Simulation summary

Crystal & System & Theory & Remark & In 3d core-level binding energy shift relative to the In average in the defect-free film [eV] \\
\hline
non-crystalline In-Ga oxide of metal composition In:Ga = 3:1 & In atom (neighbours O at 2.07, 2.19, 2.21, 2.24 and 2.31 Å; H at 1.80 Å; nearest metal Ga at 3.07 Å; 1.8 Å from the defect) at interstitial H (charge -1; as H on metal; nearest metals In at 1.8 Å, In at 1.9 Å, In at 2.9 Å, In at 3.2 Å and In at 3.3 Å) & HSE06 ΔSCF on r²SCAN geometries & not checked against measurements; a learned potential made the glass; usually not the lowest form at this charge; without the cell's charged background, about 0.2 eV higher per unit of positive charge & -0.44 \\
non-crystalline In-Zn oxide of metal composition In:Zn = 5:1 & In atom (with a share of the trapped electrons; neighbours O at 2.20, 2.21, 2.23, 2.25 and 2.25 Å; nearest metal In at 2.78 Å; 2.31 Å from the defect) at interstitial H (charge -1; as a hydroxyl; nearest metals Zn at 2.2 Å, In at 2.3 Å, In at 2.6 Å, In at 2.8 Å and In at 3.4 Å) & LAK ΔSCF on r²SCAN geometries & not checked against measurements; a learned potential made the glass; it may ionize in a larger cell; metals trap two of the electrons, and in HSE06 such forms are almost never as stable as charge +1; without the cell's charged background, about 0.2 eV higher per unit of positive charge & -0.44 \\
amorphous multicomponent oxide with In, Ga and Zn cations in a mole ratio of 2:1:2 & In atom (with a share of the trapped electrons; neighbours O at 2.11, 2.18 and 2.25 Å; nearest metal In at 2.89 Å; 4.06 Å from the defect) at interstitial H (charge -1; as a hydroxyl; nearest metals Zn at 2.4 Å, In at 2.5 Å, Zn at 2.7 Å, In at 2.9 Å and In at 3.0 Å) & LAK ΔSCF on r²SCAN geometries & not checked against measurements; a learned potential made the glass; it may ionize in a larger cell; metals trap two of the electrons, and in HSE06 such forms are almost never as stable as charge +1; without the cell's charged background, about 0.2 eV higher per unit of positive charge & -0.51 \\